DFT results

HSE06 run on alpha-Al2O3 [R-3c], interstitial Au, charge 0, spin 1/2, about C1 symmetry, nucleus: O with 3 Al at 1.80 to 1.90 Å and 1 Au at 2.19 Å, 2.19 Å from the atom with the most spin (remark: this charge is never the stable one) finished: integrated p spin density inside the atomic PAW sphere = 0.104 electrons
HSE06 run on monoclinic ZrO2 [P21/c], Cl on O's site next to Mg on Zr's site, charge 0, spin 1/2, on the O site with 3 Zr at a mean 2.09 Å, about C1 symmetry, nucleus: O with 2 Zr at 2.14 to 2.15 Å and 1 Mg at 2.33 Å, with the most spin (remark: this charge is never the stable one) finished: integrated p spin density inside the atomic PAW sphere = 0.639 electrons
HSE06 run on wurtzite GaN [P6₃mc, #186], P substitutional on N neighboring a Mg substitutional on Ga, charge 0, spin 1/2, about C3v symmetry, nucleus: N with 4 Ga at 1.95 to 1.96 Å, 3.26 Å from the atom with the most spin, mean of 3 alike finished: integrated p spin density inside the atomic PAW sphere = 0.033 electrons
HSE06 run on β-Si₃N₄ [P6₃/m, #176], N vacancy defect neighboring a Hf substitutional on Si, charge 0, spin 1/2, on the N site with 3 Si at a mean 1.73 Å, about Cs symmetry, nucleus: N with 3 Si at 1.72 to 1.73 Å, 3.82 Å from the atom with the most spin, mean of 2 alike finished: integrated p spin density inside the atomic PAW sphere = 0.009 electrons
HSE06 run on m-HfO₂, Ta substitutional on Hf neighboring a C substitutional on O, charge +2, spin 1/2, on the O site with 3 Hf at a mean 2.08 Å, about C1 symmetry, nucleus: O with 1 C at 1.44 Å, 1 Ta at 2.19 Å and 2 Hf at 2.22 to 2.23 Å, 1.44 Å from the atom with the most spin finished: integrated p spin density inside the atomic PAW sphere = 0.045 electrons
HSE06 run on rutile TiO2 [P42/mnm], Ru on Ti's site, charge 0, spin 1, about D2h symmetry, nucleus: O with 2 Ti at 1.91 to 1.97 Å and 1 Ru at 2.00 Å, 2.0 Å from the atom with the most spin, mean of 4 alike finished: integrated p spin density inside the atomic PAW sphere = 0.031 electrons
HSE06 run on β-Ga₂O₃ [C2/m, #12], C substitutional on O, charge -1, spin 1/2, on the O site with 3 Ga at a mean 1.87 Å, about Cs symmetry, nucleus: O with 3 Ga at 1.84 to 1.96 Å, 2.99 Å from the atom with the most spin finished: integrated p spin density inside the atomic PAW sphere = 0.019 electrons
HSE06 run on quartz-type GeO₂, Y substitutional on Ge, charge +1, spin 1, about C1 symmetry, nucleus: O with 2 Ge at 1.75 to 1.76 Å, 5.36 Å from the atom with the most spin (remark: a lower, rearranged state exists; the ground state is unsure) finished: integrated p spin density inside the atomic PAW sphere = 0.022 electrons
HSE06 run on c-In₂O₃, Zn substitutional on In neighboring a Ge substitutional on In, charge +1, spin 1/2, on the In site with 6 O at a mean 2.18 Å and the In site with 6 O at a mean 2.19 Å, about C1 symmetry, nucleus: O with 1 Zn at 2.19 Å and 3 In at 2.26 to 2.43 Å, with the most spin (remark: a lower, rearranged state exists) finished: integrated p spin density inside the atomic PAW sphere = 0.558 electrons
HSE06 run on HfZrO4 [Pc], F on O's site next to Ga on Hf's site, polar orthorhombic phase, Hf and Zr in alternate (001) planes, charge -1, spin 1/2, on the O site with 2 Hf and 1 Zr at a mean 2.11 Å, about C1 symmetry, nucleus: O with 1 Ga at 2.00 Å and 2 Zr at 2.01 to 2.12 Å, 2.0 Å from the atom with the most spin (remark: this charge is never the stable one) finished: integrated p spin density inside the atomic PAW sphere = 0.028 electrons
HSE06 run on zincite (ZnO), Pd substitutional on Zn, charge -1, spin 1/2, about Cs symmetry, nucleus: O with 3 Zn at 1.90 to 1.95 Å and 1 Pd at 2.11 Å, 2.11 Å from the atom with the most spin, mean of 2 alike finished: integrated p spin density inside the atomic PAW sphere = 0.035 electrons
HSE06 run on c-BN, H interstitial neighboring an O substitutional on N, charge +1, spin 1/2, about C3v symmetry, nucleus: O with 1 H at 1.14 Å and 3 B at 1.58 Å, part of the defect, 1.14 Å from the atom with the most spin (remark: this charge is never the stable one) finished: integrated p spin density inside the atomic PAW sphere = 0.193 electrons
HSE06 run on Si2N2O [Cmc21], Co on Si's site, charge +1, spin 3, about C1 symmetry, nucleus: O with 1 Si at 1.63 Å and 1 Co at 1.74 Å, 1.74 Å from the atom with the most spin finished: integrated p spin density inside the atomic PAW sphere = 0.316 electrons
HSE06 run on wurtzite AlN [P6₃mc, #186], native N interstitial neighboring a Ge substitutional on Al, charge -1, spin 1/2, about Cs symmetry, nucleus: N with 1 N at 1.47 Å, 1 Ge at 1.79 Å and 3 Al at 2.02 to 2.18 Å, part of the defect, 1.79 Å from the atom with the most spin (remark: this charge is never the stable one) finished: integrated p spin density inside the atomic PAW sphere = -0.006 electrons
HSE06 run on hafnon (HfSiO₄), Ni substitutional on Hf, charge -1, spin 3/2, about Cs symmetry, nucleus: O with 1 Si at 1.62 Å, 1 Ni at 2.13 Å and 1 Hf at 2.21 Å, 2.13 Å from the atom with the most spin finished: integrated p spin density inside the atomic PAW sphere = 0.047 electrons
HSE06 run on cubic Y₂O₃ [Ia3̄, #206], O vacancy defect neighboring a Ca substitutional on Y, charge 0, spin 1/2, on the Y site with 6 O at a mean 2.28 Å, about C1 symmetry, nucleus: O with 4 Y at 2.23 to 2.30 Å, 2.23 Å from the atom with the most spin finished: integrated p spin density inside the atomic PAW sphere = 0.008 electrons